We ran rev-vdW-DF2 on the reaction Al(C2H5)3* → Al(C2H5)2* + C2H5* on Al-terminated γ-TiAl(110) precovered with 17.5 Al per nm² (1.37 nm² surface supercell) (remark: this method missed its lab check on clean surfaces' barriers; no saddle was found on the path) and found that its forward barrier on the proposed reaction coordinate, measured from the adsorbed reactant is 0.07 eV, its E_max of the proposed path vs. gas-phase reactant is -1.02 eV and its highest energy along the proposed pathway minus the clean-surface value, both relative to the gas phase is 0.11 eV.

We ran rev-vdW-DF2 on TaI5* scission to TaI4* + I* on Al-terminated Al3Ta (110) precovered by 5.7 I nm⁻² (1.4 nm² surface supercell) (remark: this method missed its lab check on clean surfaces' barriers; the layer rearranges into a higher form than its reference, and a lower one may exist; no saddle was found on the path) and found that its forward barrier on the proposed reaction coordinate, measured from the adsorbed reactant is 0.57 eV.

When the reaction Al(CH3CH(CH2)CH3)3* → Al(CH3CH(CH2)CH3)2* + CH3CH(CH2)CH3* on Al-terminated θ-CuAl2(001) is calculated with RPBE//rev-vdW-DF2 (remark: no saddle, as the path falls straight to the products; the reactant is unbound in this method, so this means little), the forward barrier on the proposed reaction coordinate, measured from the adsorbed reactant is 0.48 eV.

When the decomposition of Si2Cl6* to SiCl2SiCl3* + Cl* over silicon-terminated TaSi2(10-12) with preadsorbed fluorine (15.7 atoms/nm²) (1.53 nm² surface supercell) is calculated with optB88-vdW//rev-vdW-DF2 (remark: the same calculation in rev-vdW-DF2 missed its lab check on clean surfaces' barriers; the surface itself rearranges; the layer rearranges into a lower form than its reference; the layer has a lower arrangement that the search missed; the barrier may be far too high, as the path may not begin at the reactant's lowest pose; counts from the reactant's rearranged layer; the top may be too high, as its layer is in a higher form than the reactant's; the search may have missed a lower arrangement of the layer; may include a further rebuilding of the surface; no saddle was found on the path), the forward barrier on the proposed reaction coordinate, measured from the adsorbed reactant is 2.24 eV.

When MoBr4* dissociation to MoBr3* + Br* on the (110) face of Si-terminated Mo3Si carrying 7.4 CH3 per nm² (1.35 nm² surface supercell) is calculated with r2SCAN+rVV10//rev-vdW-DF2 (remark: the same calculation in rev-vdW-DF2 missed its lab check on clean surfaces' barriers; the layer has a lower arrangement that the search missed; the barrier may be far too high, as the top wasn't joined to the reactant; no saddle, as the path falls straight to the products), the forward barrier on the proposed reaction coordinate, measured from the adsorbed reactant is 0.71 eV.

When the reaction Al(C2H5)2(Cp)* → Al(C2H5)(Cp)* + C2H5* on Al-terminated Ni2Al3(10-11) is calculated with rev-vdW-DF2 (remark: this method missed its lab check; an adsorbate's ring lies on the surface, and has nearly left its metal; no saddle was found on the path), the forward barrier on the proposed reaction coordinate, measured from the adsorbed reactant is 0.24 eV.

When MoOF4* → MoF4* + O* on Mo(110) already carrying 10.7 × 10¹⁴ F adatoms/cm² (1.12 nm² surface supercell) is calculated with rev-vdW-DF2 (remark: this method missed its lab check on clean surfaces' barriers; the layer rearranges into a higher form than its reference, and a lower one may exist; an adsorbed state may be short-lived; the layer has a lower arrangement that the search missed; the barrier may be far too high, as the top wasn't joined to the reactant; no saddle, as the path falls straight to the products), the forward barrier on the proposed reaction coordinate, measured from the adsorbed reactant is 0.40 eV.

We ran r2SCAN+rVV10//rev-vdW-DF2 on decomposition of adsorbed Ti(NH2)(HI)I2 to adsorbed Ti(NH2)I2 and adsorbed HI on N/Ti-terminated TiN(100) (remark: the same calculation in rev-vdW-DF2 missed its lab check; a bond is so stretched that an adsorbate may be little more than its pieces; no saddle was found on the path; the top lies below the separated reactants or products) and found that its forward barrier on the proposed reaction coordinate, measured from the adsorbed reactant is 0.10 eV.

We ran optB88-vdW//rev-vdW-DF2 on Ni(PF3)4* → Ni(PF3)3* + PF3* over NiSi(111) terminated by Ni and Si, N(CH3)2 precoverage 2.6 nm⁻² (1.54 nm² surface supercell) (remark: the same calculation in rev-vdW-DF2 missed its lab check on clean surfaces' barriers; no saddle was found on the path) and found that its forward barrier on the proposed reaction coordinate, measured from the adsorbed reactant is 0.97 eV and its E_max of the proposed path vs. gas-phase reactant is 0.23 eV.

We ran r2SCAN+rVV10//rev-vdW-DF2 on the dissociation of adsorbed SiBrCH3 into adsorbed SiCH3 and Br on W(110) (remark: the same calculation in rev-vdW-DF2 missed its lab check; no saddle, as the path falls straight to the products) and found that its forward barrier on the proposed reaction coordinate, measured from the adsorbed reactant is 0.11 eV.

When the reaction Hf(cyclo[CCHCHCHCH])CpCl2* → HfCpCl2* + cyclo[CCHCHCHCH]* on Si-terminated HfSi(210) (axes b < c < a) is calculated with rev-vdW-DF2 (remark: this method missed its lab check; an adsorbate's ring lies on the surface, and has nearly left its metal; no saddle was found on the path), the forward barrier on the proposed reaction coordinate, measured from the adsorbed reactant is 0.62 eV.

We ran rev-vdW-DF2 on the Cl-loss step SiCl2CH3* → SiClCH3* + Cl* on the ScSi(010) slab (Sc/Si-terminated, bulk cell edges c < a < b) (remark: this method missed its lab check; no saddle was found on the path; a reactant or product has no intact minimum; further bonds break past the saddle) and found that its forward barrier on the proposed reaction coordinate, measured from the adsorbed reactant is 0.00 eV.

We ran rev-vdW-DF2 on the reaction Ni(PF3)2* → Ni(PF3)* + PF3* on Ni-terminated δ-Ni2Si(100) (axes b < a < c) (remark: this method missed its lab check; no saddle, as the path falls straight to the products; the top lies below the separated reactants or products) and found that its forward barrier on the proposed reaction coordinate, measured from the adsorbed reactant is -0.08 eV.

We ran rev-vdW-DF2 on the reaction Pt(CH3)2(CO)2* → Pt(CH3)2(CO)* + CO* on Si-terminated PtSi(011) (axes b < a < c) precovered with 5.7 I per nm² (1.58 nm² surface supercell) (remark: this method missed its lab check on clean surfaces' barriers; the surface itself rearranges; the barrier may be too high, as the path starts above the reactants' lowest state; no saddle was found on the path) and found that its forward barrier on the proposed reaction coordinate, measured from the adsorbed reactant is 0.93 eV.

When the reaction IrCp(CO)2* → IrCp(CO)* + CO* on Ir(100) is calculated with optB88-vdW//rev-vdW-DF2 (remark: the same calculation in rev-vdW-DF2 missed its lab check; an adsorbate's ring lies on the surface, and has nearly left its metal; it probably has a faster way to split; no saddle, as the path falls straight to the products), the forward barrier on the proposed reaction coordinate, measured from the adsorbed reactant is 0.10 eV.

We ran rev-vdW-DF2 on the reaction SiH2Cl2* → SiHCl2* + H* on Si-terminated NbSi2(10-12) precovered with 16.3 F per nm² (1.53 nm² cell) (remark: this method missed its lab check on clean surfaces' barriers; the surface itself rearranges; the layer rearranges into a lower form than its reference; it may split as it lands; the layer has a lower arrangement that the search missed; counts from the reactant's rearranged layer; may include a further rebuilding of the surface; no saddle, and the path may rise further) and found that its forward barrier on the proposed reaction coordinate, measured from the adsorbed reactant is 1.36 eV.

When the reaction Mo((CH3)3CN)2* → Mo((CH3)3CN)* + (CH3)3CN* on Si-terminated Mo5Si3(110) is calculated with optB88-vdW//rev-vdW-DF2 (remark: the same calculation in rev-vdW-DF2 missed its lab check; no saddle, as the path falls straight to the products), the forward barrier on the proposed reaction coordinate, measured from the adsorbed reactant is 0.05 eV.

We ran r2SCAN+rVV10//rev-vdW-DF2 on the reaction TaCp(NH)* → Ta(Cp)* + NH* on N-terminated ε-TaN(10-11) (remark: the same calculation in rev-vdW-DF2 missed its lab check; no saddle was found on the path) and found that its forward barrier on the proposed reaction coordinate, measured from the adsorbed reactant is 0.52 eV.

We ran r2SCAN+rVV10//rev-vdW-DF2 on the reaction AlH3(N(CH3)3)* → AlH3* + N(CH3)3* on Al/Sc-terminated Al3Sc(111) precovered with 5.2 I per nm² (1.16 nm² surface supercell) (remark: the same calculation in rev-vdW-DF2 missed its lab check on clean surfaces' barriers; the layer rearranges into a higher form than its reference, and a lower one may exist; no saddle was found on the path) and found that its forward barrier on the proposed reaction coordinate, measured from the adsorbed reactant is 1.24 eV.

When the reaction Hf(CH3)2(Cp)* → Hf(CH3)2* + (Cp)* on Hf/N-terminated HfN(100) is calculated with r2SCAN+rVV10//rev-vdW-DF2 (remark: the same calculation in rev-vdW-DF2 missed its lab check; a much lower path may exist; no saddle, and the path may rise further), the forward barrier on the proposed reaction coordinate, measured from the adsorbed reactant is 2.08 eV.

When Al(CH3)3* → Al(CH3)2* + CH3* over CoAl(110) terminated by Al and Co, CO precoverage 6.6 nm⁻² (0.91 nm² surface supercell) is calculated with rev-vdW-DF2 (remark: this method missed its lab check on clean surfaces' barriers; an adsorbed state may be short-lived; the layer rearranges into a higher form than its reference, and a lower one may exist; no saddle, as the path falls straight to the products; DFT didn't follow the whole path; the top lies below the separated reactants or products), the forward barrier on the proposed reaction coordinate, measured from the adsorbed reactant is -0.02 eV.

When the reaction Al(C2H5)2(acac)* → Al(C2H5)2* + acac* on Al/Cu-terminated η2-CuAl(001) (axes b < c < a) (acac: acetylacetonate) is calculated with optB88-vdW//rev-vdW-DF2 (remark: the same calculation in rev-vdW-DF2 missed its lab check; no saddle, and the path may rise further), the forward barrier on the proposed reaction coordinate, measured from the adsorbed reactant is 1.49 eV and the E_max of the proposed path vs. gas-phase reactant is -1.03 eV.

We ran r2SCAN+rVV10//rev-vdW-DF2 on SiHBr2* → SiHBr* + Br* on the Si-terminated tetragonal WSi2(112) surface (remark: the same calculation in rev-vdW-DF2 missed its lab check; no saddle, as the path falls straight to the products) and found that its forward barrier on the proposed reaction coordinate, measured from the adsorbed reactant is 0.11 eV.

We ran rev-vdW-DF2 on the reaction AlCpI2* → AlCpI* + I* on Al/Ir-terminated IrAl(110) (remark: this method missed its lab check; an adsorbate's ring lies on the surface, and has nearly left its metal; no saddle was found on the path) and found that its forward barrier on the proposed reaction coordinate, measured from the adsorbed reactant is 0.25 eV.